With DFT-PBE, we obtain for Hf2MgO6Zn [R3] (in the unit cell of MgZnGe2O6) a theoretical band-gap energy of 4.47 eV. With SCAN, we obtain for ReTe4W [P-6m2] a DOS near E_F (about ±0.2 eV) of 0.517 states/eV per atom. Calculations on CdMgO2 [P4/nmm] with r2SCAN+rVV10 yield an a-axis lattice constant of 3.997 Å, a unit-cell edge length c of 6.473 Å, a crystal density of 5.419 g cm⁻³ and a mean distance to the closest neighbouring atom of 2.096 Å. With PET-OMat-S (machine-learned potential), we obtain for CeRhCd2In3 [P-4m2] a lowest ω_opt(Γ) (< 0 if imaginary) of 58.80 cm-1.